Simulation summary

r²SCAN with spin-orbit coupling, by independent particles and with the shift to HSE06's gap gives Ba$_4$Bi$_2$O [I4/mmm] (gap: HSE06, wavelength: 589, thickness: 500) a polarization anisotropy of the absorption onset with spin-orbit coupling of 0.60 eV, a linear absorption coefficient at a wavelength of 589 nm including spin-orbit effects of 25.82 per μm, a maximum theoretical photovoltaic efficiency of a 500 nm thick absorber layer including spin-orbit coupling of 15.3 % and an ε$_∞$ (IPA+SOC) of 9.78.